[r2SCAN+rVV10] Nb2MgCu4Te8 (I-42m): lattice contribution to the thermal conductivity at 300 K, maximized over direction (Boltzmann equation, r2SCAN functional) = 4.40 W/m·K
[r2SCAN+rVV10] SnCdCuGeSiAs5 (P1), temperature: 300: lattice contribution to the thermal conductivity at 300 K, maximized over direction (Boltzmann equation, r2SCAN functional) = 7.56 W/m·K, κ_L (avg., isotopically pure, 300 K, r2SCAN-BTE) = 7.47 W/m·K, 4-phonon to total scattering rate ratio for heat-carrying modes (phonon BTE, r2SCAN, 300 K) = 9.5 %, phonon mean free path at which the normalized cumulative κ_L reaches 0.5 (BTE with r2SCAN, T = 300 K) = 223.1 nm, κ_lat along the a axis at 300 K from the phonon Boltzmann equation in r2SCAN = 7.29 W/m·K, lattice thermal conductivity along the b axis at 300 K (BTE, r2SCAN) = 7.33 W/m·K
[r2SCAN meta-GGA] BeB2CN4 (I-42m), temperature: 300: lattice contribution to the thermal conductivity at 300 K, maximized over direction (Boltzmann equation, r2SCAN functional) = 521.09 W/m·K, κ_L (avg., isotopically pure, 300 K, r2SCAN-BTE) = 653.01 W/m·K, 4-phonon to total scattering rate ratio for heat-carrying modes (phonon BTE, r2SCAN, 300 K) = 0.8 %, phonon mean free path at which the normalized cumulative κ_L reaches 0.5 (BTE with r2SCAN, T = 300 K) = 271.2 nm, κ_lat along the a axis at 300 K from the phonon Boltzmann equation in r2SCAN = 521.09 W/m·K, lattice thermal conductivity along the b axis at 300 K (BTE, r2SCAN) = 521.09 W/m·K
[r2SCAN meta-GGA] Nb3NiBiPb3O13 (Pc), temperature: 300 (remark: without scattering by spins): lattice contribution to the thermal conductivity at 300 K, maximized over direction (Boltzmann equation, r2SCAN functional) = 1.07 W/m·K, κ_L (avg., isotopically pure, 300 K, r2SCAN-BTE) = 0.98 W/m·K, κ_lat along the a axis at 300 K from the phonon Boltzmann equation in r2SCAN = 1.02 W/m·K, lattice thermal conductivity along the b axis at 300 K (BTE, r2SCAN) = 1.07 W/m·K, lattice thermal conductivity κ_L in the c direction at 300 K from the phonon BTE with the r2SCAN functional = 0.85 W/m·K